gaseous Mo(PF3)3, name: tris(trifluorophosphine)molybdenum by r²SCAN-D4//ωB97X-D3(BJ) (remark: not checked against measurements) -> vertical ionization potential 8.72 eV, IE_ad 8.11 eV, vertical electron affinity (VEA) 1.54 eV, adiabatic electron affinity (EA_a) 1.78 eV, anion VDE 2.08 eV
Os substituting for Pt in free-standing monolayer 1T-PtSe2 by r²SCAN+rVV10 -> thermodynamically stable charge state with the Fermi level at mid-gap 0.00 e